First-principles data

Formula  Space group  System  Functional  Result
Hf4InC2As  P-6m2  neutral C on the As site, 32-atom cell  DFT-r2SCAN  mean radial displacement of the defect's first coordination shell (positive outward) -0.194 Å; maximum host-atom displacement 0.197 Å
stannite Cu2CdSiTe4  I-42m  Hg substituting for Cd, 1 in 4  DFT-HSE06  theoretical maximum gap around the Fermi energy 1.007 eV; theoretical energy separation between the highest filled and lowest empty states 1.007 eV
GdZnSn2(101) surface  P4/nmm  11.9 Å film  DFT-r2SCAN  D(E) averaged from about 0.2 eV below to about 0.2 eV above E_F 0.501 states/eV per atom; near-E_F spin polarization 2.65 %; largest atomic spin magnetic moment 6.882 μB
Mn2FeAl  P4mm  -  r2SCAN+rVV10  D(E) averaged from about 0.4 eV below to about 0.4 eV above E_F 0.690 states/eV per atom; near-E_F spin polarization -28.18 %; largest atomic spin magnetic moment 3.558 μB